Crystal; System; Theory; Remark; Hf Bader charge (ground state) [e]; Bader charge of Hf with the core hole (hole charge included) [e]
amorphous HfO2 surface at a coverage of 6.7 F atoms per nm²; "surface Hf atom (bonded to 4 O and 2 F, and to F of the adsorbate; 3.3 Å below the adsorbate-free surface's top heavy atom) beside intact adsorbed MoF6, areal coverage of 0.84 per square nanometer"; r2SCAN on r2SCAN+rVV10 geometries; "one small patch, and a learned potential made the glass; the surface is metastable, as it has a lower form; a bond of the surface opens"; 2.69; 2.87